Calculated properties

compound, space group, theory, remark, formation energy referenced to the Pnma phases of ScPb and ZrPb [meV/atom]
Pb8Sc3Zr5, Cm, optB86b-vdW, doubtful: it includes the strain energy of another functional's geometry, -3.569